First-principles data

Task: estimate the PBEsol at r2SCAN's lattice result for In on Ga's site next to Mg on Ga's site in wurtzite GaN (P63mc) (charge -1, Cs symmetry).
Answer: average Mg–N bond length over 4 bonds to the defect Mg 2.034 Å